First-principles data

[harmonic transition-state theory on rev-vdW-DF2] elementary step Al(N(CH3)2)Cl* → N(CH3)2* + AlCl* over CoAl(110) (Al/Co-terminated) (remark: this method missed its lab check on barriers): log10 of the forward rate coefficient in s⁻¹ at 200 °C = 6.7, log10 of the forward rate coefficient in s⁻¹ at 300 °C = 7.7, log10 of the forward rate coefficient in s⁻¹ at 400 °C = 8.4, log10 kb (s⁻¹ per site, unit coverages) at 300 °C = 9.3